{"formula": "gaseous SiClBrI", "case": "name: bromochloroiodosilyl radical", "xc": "binary-encounter-Bethe (BEB) theory on Hartree-Fock orbitals with an ωB97M-V threshold", "remark": "not checked against measurements", "total electron-impact ionization cross section at 70 eV [Å²]": 14.7, "total electron-impact ionization cross section at 100 eV [Å²]": 13.6, "total electron-impact ionization cross section at 200 eV [Å²]": 10.1, "total electron-impact ionization cross section at 500 eV [Å²]": 5.62, "total electron-impact ionization cross section at 1000 eV [Å²]": 3.33}
{"formula": "diamond cubic silicon", "case": "S substitutional adjacent to the C interstitial, charge +1, spin 1/2, about Cs symmetry, nucleus: Si with 4 Si at 2.35 Å, 5.43 Å from the atom with the most spin, mean of 2 alike", "xc": "r²SCAN on HSE06 geometries", "net spin on the atom (in its Voronoi cell) [electrons]": 0.008}
{"formula": "unpassivated, adsorbate-free Si(001) surface, 2×1", "case": "reaction SiH2Cl2(g) → SiHCl2* + H* (dissociative adsorption; SiHCl2 goes to the Ge atom and H to the Si atom) at the two atoms of one dimer (bare Si and bare Ge), surface supercell of 2.36 nm²", "xc": "transition-state theory on rev-vdW-DF2//r²SCAN+rVV10", "remark": "r2SCAN+rVV10 missed its lab check on barriers", "log10 of the rate of crossing the barrier in s⁻¹ (from the gas at 1 Torr, per free site, 400 °C)": 1.0, "log10 of the rate of crossing the barrier in s⁻¹ (from the gas at 1 Torr, per free site, 600 °C)": 1.1, "log10 of the rate of crossing the barrier in s⁻¹ (from the gas at 1 Torr, per free site, 800 °C)": 1.2, "log10 of the rate of crossing the barrier in s⁻¹ (from the gas at 1 Torr, per free site, 1000 °C)": 1.3, "log10 of the rate constant of crossing the barrier in s⁻¹ (from the adsorbed state, 400 °C)": 8.6, "log10 of the rate constant of crossing the barrier in s⁻¹ (from the adsorbed state, 600 °C)": 9.3}
{"formula": "first intermediate in the aqueous cleavage of the Si-O bond of Si(OH)3-OAl(OH)3⁻ (a cluster model of a silicate of Al) by H3PO4", "case": "3 further explicit waters, etchant at 1 mol/L, associative path; at this point: adduct", "xc": "ωB97M-V/SMD//B3LYP-D4", "Si-O Wiberg bond order (bond to the leaving group)": 0.75, "intrinsic atomic orbital charge on the central Si [e]": 1.86, "intrinsic atomic orbital charge on the leaving O [e]": -1.08}
{"formula": "Ru(0001)-(2×2) with 0.25 ML of O in hcp sites", "case": "Hf atom (bonded to 10 C and 2 Cl, and to O of the surface) of intact adsorbed HfCp2Cl2, 0.99 nm⁻² coverage", "xc": "r²SCAN ΔSCF on r²SCAN+rVV10 geometries", "remark": "not checked against measurements; less sure for a transition metal in a compound", "core-level Hf 4f7/2 binding-energy shift (relative to Hf bonded to 2 Cl and 10 C in gaseous HfCp2Cl2, after adding the adsorbate-free surface's work function) [eV]": -0.48, "initial-state part of the Hf 4f7/2 shift (relative to Hf bonded to 2 Cl and 10 C in gaseous HfCp2Cl2, after adding the adsorbate-free surface's work function) [eV]": 1.47, "final-state (screening) part of the Hf 4f7/2 shift (relative to Hf bonded to 2 Cl and 10 C in gaseous HfCp2Cl2, after adding the adsorbate-free surface's work function) [eV]": -1.95}
{"formula": "Ge (Fd-3m) doped with 1.56 at.% substitutional Si (6.8×10²⁰ cm⁻³)", "case": "neutral dopants in a periodic supercell, undoped r2SCAN lattice parameters, without SOC, CBM taken at L", "xc": "HSE06 on r²SCAN geometries", "remark": "not checked against measurements; the band edge that is followed isn't the host's outermost in this method", "computed band gap of the undoped host [eV]": 0.734}
{"formula": "amorphous mixed oxide of indium, gallium and zinc in the atomic proportions 2:2:1", "case": "O atom (bonded to 2 In and 1 Ga at 1.84 to 2.15 Å), undefected host, quenched structure no. 4", "xc": "r²SCAN", "remark": "such values missed their lab check; a learned potential made the glass", "quadrupole coupling C_Q of ¹⁷O [MHz]": 4.81, "field-gradient asymmetry η": 0.32}
{"formula": "adlayer of CuCp on Cu(111)", "case": "A = 0.9 nm²", "xc": "rev-vdW-DF2", "work function (1.1 per nm²) [eV]": 4.72, "mean Bader charge per adsorbate (1.1 per nm²) [e]": 0.01, "work function (3.3 per nm²) [eV]": 4.31, "mean Bader charge per adsorbate (3.3 per nm²) [e]": -0.14, "work function (4.4 per nm²) [eV]": 4.53, "mean Bader charge per adsorbate (4.4 per nm²) [e]": -0.14}
{"formula": "Co at the coincidence interface of Cu(111) with Ta-terminated WC-type TaN(0001)", "case": "one solute atom per 0.66 nm², matched at 4:3 surface cells, rotated by 30°, TaN strained by -0.6% and -0.6%", "xc": "r²SCAN", "remark": "not checked against measurements; an idealized interface, with no sites tried inside the TaN; the host has moments that may be an artifact; the conductor would break within itself first", "free-surface segregation energy from a substitutional site in bulk Cu (negative if bound) (solute on the TaN fracture surface) [eV]": -0.42}
{"formula": "gas-phase reaction ZnHEt → ZnH2 + C2H4", "xc": "CCSD(T)//PBE0-D3(BJ)", "remark": "not checked against measurements", "activation enthalpy at 298 K (one step) [kJ/mol]": 183.0}
{"formula": "single gas-phase pair of neutral B and Ne atoms", "case": "lowest potential curve found, separated-atom asymptote set to zero", "xc": "scalar-relativistic Hartree-Fock", "remark": "not checked against measurements", "interaction energy (0.25 Å apart) [eV]": 793.2, "interaction energy (0.3 Å apart) [eV]": 555.9, "interaction energy (0.35 Å apart) [eV]": 410.5, "interaction energy (0.4 Å apart) [eV]": 303.2, "interaction energy (0.45 Å apart) [eV]": 222.0, "interaction energy (0.5 Å apart) [eV]": 162.4}
{"formula": "TaC", "sg": "Fm-3m", "case": "F migration by the interstitial mechanism, at rest F takes a site of C and pushes that atom out, under 1 bar of F2, as if the solution stayed dilute and no compound formed", "xc": "RPBE + harmonic transition-state theory on rescaled r²SCAN geometries and vibrations", "remark": "not checked against measurements; one saddle of the network is mostly a move of host atoms, with an assumed prefactor", "log10 of the permeability in atoms/(m s) (100 °C)": -40.5, "log10 of the permeability in atoms/(m s) (400 °C)": -14.6, "log10 of the permeability in atoms/(m s) (800 °C)": -2.5}
{"formula": "CHNH* → CNH* + H* on the Si-terminated NiSi2(111) surface", "xc": "rev-vdW-DF2", "C-H distance in the transition state (breaking bond) [Å]": 1.68, "magnitude of the transition state's imaginary frequency (rigid slab) [cm-1]": 955, "net Bader charge on the adsorbate in the transition state [e]": -1.73, "zero-point correction to the forward barrier [eV]": -0.15}
{"formula": "periclase (magnesium oxide)", "case": "C-for-O substitution, q = +4, C displaced from the lattice site on relaxation, similar to a vacancy–interstitial complex, without phonon–carrier scattering", "xc": "PBEsol (partly with r²SCAN force constants) + T-matrix and Boltzmann transport", "remark": "the same calculation in r2SCAN missed its lab check on dopants that give free carriers; the defect's scattering is probably a little low", "lattice thermal conductivity at 300 K (1e17 defects/cm³) [W/(m K)]": 54.2, "lattice thermal conductivity at 300 K (1e18 defects/cm³) [W/(m K)]": 53.7, "lattice thermal conductivity at 300 K (1e19 defects/cm³) [W/(m K)]": 49.7, "lattice thermal conductivity at 300 K (1e20 defects/cm³) [W/(m K)]": 31.8, "lattice thermal conductivity at 300 K (1e21 defects/cm³) [W/(m K)]": 12.3}
{"formula": "zinc-blende GaAs", "sg": "F-43m", "case": "N on As's site, charge 0, atom: Ga with 1 N at 2.07 Å and 3 As at 2.50 to 2.51 Å, 2.1 Å from the defect", "xc": "r²SCAN", "Bader charge of Ga (ground state) [e]": 0.87, "change in the Bader charge of Ga (from the perfect crystal) [e]": 0.20}
{"formula": "gaseous MoCpH2⁺", "case": "rearranged, cation of: (cyclopentadienyl)dihydridomolybdenum", "xc": "ωB97M-V//ωB97X-D3(BJ)", "ground-state spin multiplicity": 3}
{"formula": "O_i defect in amorphous In-Ga-Zn oxide, cation ratio In:Ga:Zn = 3:1:1", "case": "at a site where it rests at charge 0 as a peroxide ion, with O bonded to Zn at 2.01 Å, Zn at 2.01 Å, Zn at 2.09 Å, and O bonded to Zn at 1.95 Å, In at 2.42 Å, Zn at 2.46 Å", "xc": "DD-PBE0", "remark": "a learned potential made the glass; not checked against measurements, and a related check on crystals missed; a single hole may be bound too weakly; one site in one model", "effective correlation energy U [eV]": -0.93}
{"formula": "β-Si3N4(0001) (NH2: 6.0 nm⁻², NH: 6.0 nm⁻²)", "case": "band of the antisymmetric Si-H stretch of SiH3 bonded to N (one mode per cell) at the reacting site after the step N-H* + SiH3(NiPr2) → N-SiH3* + HNiPr2, simulation cell of 1.5 nm²", "xc": "GGA-PBEsol", "remark": "such values missed their lab check in r2SCAN+rVV10; the product may have lower forms", "harmonic wavenumber [cm-1]": 2091}
{"formula": "the gas-phase dissociative electron attachment e⁻ + SbFBr → SbBr⁻ + F", "xc": "r²SCAN-D4//ωB97X-D3(BJ)", "remark": "not checked against measurements", "thermochemical threshold energy at 0 K [eV]": 2.83}
{"formula": "hydroxylated m-ZrO2(-111) slab carrying 4.5 bridging OH per nm²", "case": "reaction O-[C5H13O2Si]* + Hf(NMe2)4 → O-Hf(NMe2)3* + [C5H13O2Si]NMe2* (Hf(NMe2)4 = tetrakis(dimethylamido)hafnium) at a full inhibitor layer of trimethoxy(propyl)silane (bound by Si(nPr)(OMe)3 + H* → SiC5H13O2* + CH4O; 2.3 per nm²), less one molecule per cell,, at a gas pressure of 10 Pa, in a 1.33 nm² simulation cell", "xc": "transition-state theory on optB88-vdW//r²SCAN+rVV10", "remark": "not checked against measurements; from a constrained structure, not a true saddle; the true top may be higher; with estimated vibrations", "log10 of the rate constant of the reaction from the adsorbed state in s⁻¹ (250 °C)": -10.7}
{"formula": "hydroxylated monoclinic HfO2 (001) facet with 7.6 μ-OH groups per nm²", "case": "C atom (in C9H24HfN3; bonded to 2 H, N and C; one of 3 alike) of the adsorbed product of the step O-H* + Hf(NEtMe)4 → O-Hf(NEtMe)3* + HNEtMe, 0.95 nm⁻² coverage", "xc": "r²SCAN on r²SCAN+rVV10 geometries", "remark": "the product may have lower forms", "Bader charge of C (ground state) [e]": 0.38, "Bader charge of C (with the core hole, counting its charge) [e]": -0.74, "adsorbate's gain of Bader electrons with the core hole (which overstates the charge transfer)": 0.14, "range of the initial-state C 1s shifts over the like atoms (highest less lowest) [eV]": 0.21}
{"formula": "wurtzite AlN", "sg": "P63mc", "case": "interstitial Ni", "xc": "HSE", "remark": "a lower state may be missing; a charge may not be stable; this method missed its lab check", "lowest stable charge [e]": -2}
{"formula": "reaction IrCp(CO)* → Ir(CO)* + (Cp)* on Al/Ir-terminated IrAl(110)", "xc": "harmonic transition-state theory on r²SCAN+rVV10//rev-vdW-DF2", "remark": "the same calculation in rev-vdW-DF2 missed its lab check on barriers", "log10 of the forward rate constant in s⁻¹ (200 °C)": 1.7, "log10 of the forward rate constant in s⁻¹ (300 °C)": 3.7, "log10 of the forward rate constant in s⁻¹ (400 °C)": 5.0, "log10 of the backward rate constant in s⁻¹ (300 °C, per site at unit coverages)": 9.0}
{"formula": "gaseous [ScH3]2", "xc": "PBE0-D3(BJ)", "shortest Sc-H distance (centre to ligand) [Å]": 1.832, "longest Sc-H distance (centre to ligand) [Å]": 1.966, "intrinsic atomic orbital charge on the central Sc [e]": 1.07, "Bader charge on the central Sc [e]": 1.81, "distance between the two central atoms [Å]": 2.491}